DFT results

HfCp(NMe2)3 adsorbed on fluorinated bixbyite Y2O3(111), with 3.1 bridging F per nm², coverage 0.52 per nm², intact by r²SCAN+rVV10 -> deformation energy of the surface 0.25 eV, deformation energy of the adsorbate 1.33 eV, interaction energy of the deformed adsorbate and surface -3.48 eV, nonlocal dispersion term of the adsorption energy -0.98 eV
WCl5 on hydroxylated w-ZnO(0001) with 5.6 bridge-bonded OH per nm², coverage 0.92 per nm², intact by r²SCAN+rVV10 (remark: the slab has an unscreened polarization field; at best metastable, as a reacted form is lower in r2SCAN+rVV10; a bond of the surface opens) -> deformation energy of the surface 4.03 eV, deformation energy of the adsorbate 2.07 eV, interaction energy of the deformed adsorbate and surface -10.76 eV, nonlocal dispersion term of the adsorption energy -0.50 eV, zero-point energy change on adsorption 0.02 eV, highest harmonic wavenumber of the adsorbate 366 cm-1
acetic acid adsorbed on GaN(0001), with three F for every four top Ga atoms, coverage 0.95 per nm², intact by r²SCAN+rVV10 (remark: the slab has an unscreened polarization field; a bond of the surface opens) -> deformation energy of the surface 1.56 eV, deformation energy of the adsorbate 0.71 eV, interaction energy of the deformed adsorbate and surface -4.56 eV, nonlocal dispersion term of the adsorption energy -0.29 eV
acetylacetone (enol) adsorbed on GaAs(100)-(2×2), ending in As dimers with one H each, coverage 0.78 per nm², intact by r²SCAN+rVV10 -> deformation energy of the surface 0.03 eV, deformation energy of the adsorbate 0.01 eV, interaction energy of the deformed adsorbate and surface -0.68 eV, nonlocal dispersion term of the adsorption energy -0.41 eV
MeCpPtMe3 + clean Pd(111) adsorption system, coverage 0.95 per nm², intact by r²SCAN+rVV10 -> deformation energy of the surface 0.06 eV, deformation energy of the adsorbate 0.45 eV, interaction energy of the deformed adsorbate and surface -2.10 eV, nonlocal dispersion term of the adsorption energy -0.78 eV
NH(CH3)2 adsorbed on clean Cu(110), coverage 0.93 per nm², intact by r²SCAN+rVV10 -> deformation energy of the surface 0.04 eV, deformation energy of the adsorbate 0.02 eV, interaction energy of the deformed adsorbate and surface -1.36 eV, nonlocal dispersion term of the adsorption energy -0.31 eV
atomic N adsorbed on fluorinated α-Al2O3(1-102), with 8.2 terminal F and 8.2 bridging F per nm², coverage 0.82 per nm² by r²SCAN+rVV10 (remark: the surface is metastable, as it has a lower form) -> deformation energy of the surface 0.00 eV, interaction energy of the deformed adsorbate and surface -0.09 eV, nonlocal dispersion term of the adsorption energy -0.06 eV, zero-point energy change on adsorption 0.01 eV
MoO2Cl2 adsorbed on AlN(0001), with OH on three in four of the top Al atoms and H2O on the rest, coverage 1.00 per nm², intact by r²SCAN+rVV10 (remark: the slab has an unscreened polarization field; the surface is metastable, as it has a lower form) -> deformation energy of the surface 0.89 eV, deformation energy of the adsorbate 1.03 eV, interaction energy of the deformed adsorbate and surface -2.87 eV, nonlocal dispersion term of the adsorption energy -0.37 eV, zero-point energy change on adsorption 0.03 eV, highest harmonic wavenumber of the adsorbate 988 cm-1
SiH3NMe2 on the bare NiO(100) surface, coverage 0.73 per nm², intact by r²SCAN+rVV10 (remark: no Hubbard U) -> deformation energy of the surface 0.49 eV, deformation energy of the adsorbate 2.13 eV, interaction energy of the deformed adsorbate and surface -4.58 eV, nonlocal dispersion term of the adsorption energy -0.51 eV
PH3 on the clean (001) surface of tetragonal β-Mo2N-type W2N, coverage 0.68 per nm², intact by r²SCAN+rVV10 (remark: the surface is metastable, as it has a lower form; at best metastable, as a reacted form is lower in r2SCAN+rVV10) -> deformation energy of the surface 0.16 eV, deformation energy of the adsorbate 0.04 eV, interaction energy of the deformed adsorbate and surface -1.78 eV, nonlocal dispersion term of the adsorption energy -0.23 eV, zero-point energy change on adsorption 0.09 eV, highest harmonic wavenumber of the adsorbate 2412 cm-1
acetic acid on the clean ZrN(100) surface, coverage 0.73 per nm², intact by r²SCAN+rVV10 (remark: at best metastable, as a reacted form is lower in r2SCAN+rVV10) -> deformation energy of the surface 1.06 eV, deformation energy of the adsorbate 3.99 eV, interaction energy of the deformed adsorbate and surface -6.81 eV, nonlocal dispersion term of the adsorption energy -0.29 eV
H2 on Ge(100)-(2×1) bearing an OH–H pair on every dimer in the same-side (non-alternating) arrangement along the row, coverage 0.78 per nm², intact by r²SCAN+rVV10 -> deformation energy of the surface 0.01 eV, deformation energy of the adsorbate 0.00 eV, interaction energy of the deformed adsorbate and surface -0.10 eV, nonlocal dispersion term of the adsorption energy -0.05 eV, zero-point energy change on adsorption 0.07 eV, highest harmonic wavenumber of the adsorbate 4342 cm-1
GeH4 adsorbed on fluorinated anatase TiO2(101), with 5.2 terminal F and 5.2 bridging F per nm², coverage 0.86 per nm², intact by r²SCAN+rVV10 -> deformation energy of the surface 0.00 eV, deformation energy of the adsorbate 0.00 eV, interaction energy of the deformed adsorbate and surface -0.19 eV, nonlocal dispersion term of the adsorption energy -0.14 eV, zero-point energy change on adsorption 0.03 eV, highest harmonic wavenumber of the adsorbate 2177 cm-1
SiH3(NiPr2) adsorbed on bare Ti(0001), coverage 0.84 per nm², intact by r²SCAN+rVV10 (remark: the slab's magnetism is unchecked; the slab's magnetism is probably much exaggerated; at best metastable, as a reacted form is lower in r2SCAN+rVV10) -> deformation energy of the surface 0.01 eV, deformation energy of the adsorbate 0.01 eV, interaction energy of the deformed adsorbate and surface -0.62 eV, nonlocal dispersion term of the adsorption energy -0.44 eV
HBr adsorbed on bare β-Si3N4(10-10), coverage 0.76 per nm², intact by r²SCAN+rVV10 (remark: at best metastable, as a reacted form is lower in r2SCAN+rVV10) -> deformation energy of the surface 0.22 eV, deformation energy of the adsorbate 0.01 eV, interaction energy of the deformed adsorbate and surface -0.93 eV, nonlocal dispersion term of the adsorption energy -0.15 eV, zero-point energy change on adsorption 0.05 eV, highest harmonic wavenumber of the adsorbate 2437 cm-1
Pt(MeCp)Me3 adsorbed on Ru(0001), with a quarter layer of O in hcp hollows (2×2), coverage 0.99 per nm², intact by r²SCAN+rVV10 (remark: partly dissociated, with a bond stretched by over 18%) -> deformation energy of the surface 0.34 eV, deformation energy of the adsorbate 4.26 eV, interaction energy of the deformed adsorbate and surface -6.15 eV, nonlocal dispersion term of the adsorption energy -1.26 eV
WCl5 adsorbed on a free monolayer of MoS2, with one top S in 16 missing, coverage 0.72 per nm², intact by r²SCAN+rVV10 (remark: at best metastable, as a reacted form is lower in r2SCAN+rVV10) -> deformation energy of the surface 0.02 eV, deformation energy of the adsorbate 0.24 eV, interaction energy of the deformed adsorbate and surface -0.84 eV, nonlocal dispersion term of the adsorption energy -0.52 eV, zero-point energy change on adsorption 0.02 eV, highest harmonic wavenumber of the adsorbate 410 cm-1
Si(OEt)4 adsorbed on bare In0.5Ga0.5As(110), coverage 0.51 per nm², intact by r²SCAN+rVV10 (remark: the alloy is an ordered stand-in) -> deformation energy of the surface 0.22 eV, deformation energy of the adsorbate 0.35 eV, interaction energy of the deformed adsorbate and surface -2.02 eV, nonlocal dispersion term of the adsorption energy -0.68 eV
SiHMe3 adsorbed on hydroxylated rutile SnO2(110), with 4.7 terminal OH and 4.7 bridging OH per nm², coverage 0.78 per nm², intact by r²SCAN+rVV10 (remark: at best metastable, as a reacted form is lower in r2SCAN+rVV10) -> deformation energy of the surface 0.01 eV, deformation energy of the adsorbate 0.00 eV, interaction energy of the deformed adsorbate and surface -0.43 eV, nonlocal dispersion term of the adsorption energy -0.29 eV
GaEt3 adsorbed on W(110), with half a layer of O in threefold hollows (2×1), coverage 0.88 per nm², intact by r²SCAN+rVV10 -> deformation energy of the surface 0.04 eV, deformation energy of the adsorbate 0.18 eV, interaction energy of the deformed adsorbate and surface -1.38 eV, nonlocal dispersion term of the adsorption energy -0.75 eV
CH4 on clean InAs(110), coverage 0.64 per nm², intact by r²SCAN+rVV10 -> deformation energy of the surface 0.00 eV, deformation energy of the adsorbate 0.00 eV, interaction energy of the deformed adsorbate and surface -0.21 eV, nonlocal dispersion term of the adsorption energy -0.11 eV, zero-point energy change on adsorption 0.02 eV, highest harmonic wavenumber of the adsorbate 3133 cm-1
CHF3 on the (101) surface of α-cristobalite SiO2 carrying 4.9 F atoms per nm², coverage 0.61 per nm², intact by r²SCAN+rVV10 -> deformation energy of the surface 0.01 eV, deformation energy of the adsorbate 0.00 eV, interaction energy of the deformed adsorbate and surface -0.29 eV, nonlocal dispersion term of the adsorption energy -0.15 eV, zero-point energy change on adsorption 0.02 eV, highest harmonic wavenumber of the adsorbate 3120 cm-1
CO adsorbed on OH-terminated Si(111), with one OH on each top Si atom, coverage 0.87 per nm², intact by r²SCAN+rVV10 (remark: an idealized termination) -> deformation energy of the surface 0.02 eV, deformation energy of the adsorbate 0.00 eV, interaction energy of the deformed adsorbate and surface -0.25 eV, nonlocal dispersion term of the adsorption energy -0.08 eV, zero-point energy change on adsorption 0.03 eV, highest harmonic wavenumber of the adsorbate 2204 cm-1
WOCl4 on the TiN(111) surface passivated by a complete layer of NH where the next N layer would be, coverage 1.08 per nm², intact by r²SCAN+rVV10 (remark: an idealized termination) -> deformation energy of the surface 0.11 eV, deformation energy of the adsorbate 0.22 eV, interaction energy of the deformed adsorbate and surface -2.49 eV, nonlocal dispersion term of the adsorption energy -0.48 eV, zero-point energy change on adsorption 0.00 eV, highest harmonic wavenumber of the adsorbate 1067 cm-1